With DFT (PBE), we obtain for neutral oxygen at an interstitial site in Fe4Co in I4/m (cell size N_atoms = 25) a N(E) within ~0.4 eV of EF of 0.776 states/eV per atom, a degree of spin polarisation around EF of -9.68 %, a net magnetic moment of the simulation cell (spin only) of 58.57 Bohr magnetons and a largest atomic spin magnetic moment of 2.660 Bohr magnetons.